DFT results

Calculations on a neutral Al-on-W antisite in WAl5 [P6322] (36-atom cell, Al-rich) with DFT (PBE) yield an E_form of 1.16 eV.